First-principles data

Task: estimate the PBEsol+D3(BJ) result for Sb incorporated on the Se sublattice (Sb$_\text{Se}$) (next to 3 Cd and 1 Hg) in monoclinic ordered Cd$_{0.75}$Hg$_{0.25}$Se$_{0.5}$Te$_{0.5}$ (Pm, no. 6) (substitution level 1/8).
Answer: calculated energy of the lowest unoccupied state relative to the highest occupied state 0.000 eV